First-principles data

| Formula | Theory | Remark | Result |
|---|---|---|---|
| P adatom on Cu(111) | PBEsol | the same calculation in r2SCAN+rVV10 missed its lab check on barriers | hopping diffusion barrier in the easiest direction 0.073 eV |
| electron-induced loss of a singly charged chlorine cation from gas-phase RuCl₂(NH₂) leaving neutral RuCl(NH₂) and 2 free electrons | B2GP-PLYP-D3(BJ)//ωB97X-D3(BJ) | not checked against measurements | thermochemical threshold energy at 0 K 16.06 eV |